1. ZnHfSe3 (R-3), at 6 GPa: HSE06@PBE calculated minimum direct energy gap 1.997 eV